First-principles data

* Mg2ZrLi [P4/mmm]: r²SCAN bulk resistivity × MFP, basal plane 9.879 10⁻¹⁶ Ω m², c-axis resistivity–mean free path product 19.35 10⁻¹⁶ Ω m²